the reaction SiHCH3* → CH3* + SiH* on Ru/Si-terminated CsCl-type RuSi(110)
functional: harmonic transition-state theory on optB88-vdW//rev-vdW-DF2
remark: the same calculation in rev-vdW-DF2 missed its lab check on barriers
log10 k_fwd (s⁻¹) at 200 °C: 1.8
log10 k_fwd (s⁻¹) at 300 °C: 3.6
log10 k_fwd (s⁻¹) at 400 °C: 5.0
log10 of the reverse rate coefficient in s⁻¹ per surface site at 300 °C, for unit coverages of the reacting species: 10.2

loss of one H atom from adsorbed HCN to the Ir(211) surface, leaving CN* and H*
functional: harmonic transition-state theory on rev-vdW-DF2
remark: this method missed its lab check on barriers
log10 k_fwd (s⁻¹) at 200 °C: 8.1
log10 k_fwd (s⁻¹) at 300 °C: 8.9
log10 k_fwd (s⁻¹) at 400 °C: 9.4
log10 of the reverse rate coefficient in s⁻¹ per surface site at 300 °C, for unit coverages of the reacting species: 5.0
log10 of the reaction probability per gas-surface collision at 300 °C: 0.0

the reaction cyclo[CCHCH(O)CHCHCH]* + O* → cyclo[CCCH(O)CHCHCH]* + OH* on Rh(211)
functional: harmonic transition-state theory on rev-vdW-DF2
remark: this method missed its lab check on barriers
log10 of the site-normalized forward rate constant in s⁻¹ at unit coverages, 200 °C: 1.2
log10 of the site-normalized forward rate constant in s⁻¹ at unit coverages, 300 °C: 3.3
log10 of the site-normalized forward rate constant in s⁻¹ at unit coverages, 400 °C: 4.7
log10 of the reverse rate coefficient in s⁻¹ per surface site at 300 °C, for unit coverages of the reacting species: -1.3

reaction Ru(PhEt)(chd)* → Ru(PhEt)* + chd* on Ru(0001), PhEt: ethylbenzene, chd: 1,3-cyclohexadiene
functional: harmonic transition-state theory on r²SCAN+rVV10//rev-vdW-DF2
remark: the same calculation in rev-vdW-DF2 missed its lab check on barriers; the path may rise further; only an estimate, as no saddle converged
log10 k_fwd (s⁻¹) at 200 °C: -5.0
log10 k_fwd (s⁻¹) at 300 °C: -1.8
log10 k_fwd (s⁻¹) at 400 °C: 0.5
log10 of the reverse rate coefficient in s⁻¹ per surface site at 300 °C, for unit coverages of the reacting species: -23.3
log10 of the reaction probability per gas-surface collision at 300 °C: 0.0

the reaction Al(acac)(CH3)2* → Al(acac)(CH3)* + CH3* on Al-terminated RuAl(100), acac: acetylacetonate
functional: harmonic transition-state theory on optB88-vdW//rev-vdW-DF2
remark: the same calculation in rev-vdW-DF2 missed its lab check on barriers; no saddle, as the path falls straight to the products
log10 k_fwd (s⁻¹) at 200 °C: 6.7
log10 k_fwd (s⁻¹) at 300 °C: 7.6
log10 k_fwd (s⁻¹) at 400 °C: 8.2
log10 of the reverse rate coefficient in s⁻¹ per surface site at 300 °C, for unit coverages of the reacting species: 7.1
log10 of the reaction probability per gas-surface collision at 300 °C: 0.0

the reaction W(OH)F4* → WOF4* + H* on W(110)
functional: harmonic transition-state theory on optB88-vdW//rev-vdW-DF2
remark: the same calculation in rev-vdW-DF2 missed its lab check on barriers
log10 k_fwd (s⁻¹) at 200 °C: 6.6
log10 k_fwd (s⁻¹) at 300 °C: 7.6
log10 k_fwd (s⁻¹) at 400 °C: 8.4
log10 of the reverse rate coefficient in s⁻¹ per surface site at 300 °C, for unit coverages of the reacting species: 0.2

Mo(CO)(ads) → Mo(ads) + CO(ads) on Mo(110)
functional: harmonic transition-state theory on r²SCAN+rVV10//rev-vdW-DF2
remark: the same calculation in rev-vdW-DF2 missed its lab check on barriers
log10 k_fwd (s⁻¹) at 200 °C: 10.9
log10 k_fwd (s⁻¹) at 300 °C: 11.4
log10 k_fwd (s⁻¹) at 400 °C: 11.7
log10 of the reverse rate coefficient in s⁻¹ per surface site at 300 °C, for unit coverages of the reacting species: 12.0

CCN(ads) → CN(ads) + C(ads) on Al-terminated Al₃Ti(110)
functional: harmonic transition-state theory on RPBE//rev-vdW-DF2
remark: a much lower path may exist
log10 k_fwd (s⁻¹) at 200 °C: -8.7
log10 k_fwd (s⁻¹) at 300 °C: -4.8
log10 k_fwd (s⁻¹) at 400 °C: -2.2
log10 of the reverse rate coefficient in s⁻¹ per surface site at 300 °C, for unit coverages of the reacting species: 6.8

the reaction CH2N(CH2)CHC(CH2)O* → CH2NCHC(CH2)O* + CH2* on Cu(111)
functional: harmonic transition-state theory on RPBE//rev-vdW-DF2
log10 k_fwd (s⁻¹) at 200 °C: -1.7
log10 k_fwd (s⁻¹) at 300 °C: 1.1
log10 k_fwd (s⁻¹) at 400 °C: 3.0
log10 of the reverse rate coefficient in s⁻¹ per surface site at 300 °C, for unit coverages of the reacting species: 4.1

*AlCl₃ + *NiCl₂ → *AlCl₄ + *NiCl on the mixed Al/Ni-terminated NiAl(110) surface
functional: harmonic transition-state theory on optB88-vdW//rev-vdW-DF2
remark: the same calculation in rev-vdW-DF2 missed its lab check on barriers; only an estimate, as no saddle converged; further bonds break past the saddle
log10 of the site-normalized forward rate constant in s⁻¹ at unit coverages, 200 °C: 7.7
log10 of the site-normalized forward rate constant in s⁻¹ at unit coverages, 300 °C: 8.4
log10 of the site-normalized forward rate constant in s⁻¹ at unit coverages, 400 °C: 8.9
log10 of the reverse rate coefficient in s⁻¹ per surface site at 300 °C, for unit coverages of the reacting species: 12.4

the reaction SiCl2I* → SiClI* + Cl* on Si-terminated C54-TiSi2(111)
functional: harmonic transition-state theory on rev-vdW-DF2
remark: this method missed its lab check on barriers
log10 k_fwd (s⁻¹) at 200 °C: 10.0
log10 k_fwd (s⁻¹) at 300 °C: 10.5
log10 k_fwd (s⁻¹) at 400 °C: 10.8
log10 of the reverse rate coefficient in s⁻¹ per surface site at 300 °C, for unit coverages of the reacting species: 11.0

MoO(NH₃)Cl₃* rearrangement to MoO(HCl)(NH₂)Cl₂* over Mo/N-terminated β-Mo₂N(001)
functional: harmonic transition-state theory on optB88-vdW//rev-vdW-DF2
remark: the same calculation in rev-vdW-DF2 missed its lab check on barriers
log10 k_fwd (s⁻¹) at 200 °C: -1.0
log10 k_fwd (s⁻¹) at 300 °C: 1.3
log10 k_fwd (s⁻¹) at 400 °C: 2.9
log10(k_−1/s⁻¹), reverse step, T = 300 °C: 9.5

AlHI(ads) → AlH(ads) + I(ads) on Al-terminated θ-phase CuAl₂(001)
functional: harmonic transition-state theory on optB88-vdW//rev-vdW-DF2
remark: the same calculation in rev-vdW-DF2 missed its lab check on barriers
log10 k_fwd (s⁻¹) at 200 °C: 10.8
log10 k_fwd (s⁻¹) at 300 °C: 11.0
log10 k_fwd (s⁻¹) at 400 °C: 11.2
log10 of the reverse rate coefficient in s⁻¹ per surface site at 300 °C, for unit coverages of the reacting species: 10.6

dissociation of adsorbed SiF₂I into SiFI* and F* on Si-terminated Mo₃Si(110)
functional: harmonic transition-state theory on RPBE//rev-vdW-DF2
log10 k_fwd (s⁻¹) at 200 °C: 3.9
log10 k_fwd (s⁻¹) at 300 °C: 5.5
log10 k_fwd (s⁻¹) at 400 °C: 6.5
log10 of the reverse rate coefficient in s⁻¹ per surface site at 300 °C, for unit coverages of the reacting species: 8.6

the reaction Ti(N(CH3)2)2(NH3)Cl* → Ti(N(CH3)2)2(NH3)* + Cl* on N/Ti-terminated TiN(100)
functional: harmonic transition-state theory on optB88-vdW//rev-vdW-DF2
remark: the same calculation in rev-vdW-DF2 missed its lab check on barriers
log10 k_fwd (s⁻¹) at 200 °C: 5.3
log10 k_fwd (s⁻¹) at 300 °C: 6.6
log10 k_fwd (s⁻¹) at 400 °C: 7.6
log10 of the reverse rate coefficient in s⁻¹ per surface site at 300 °C, for unit coverages of the reacting species: 11.9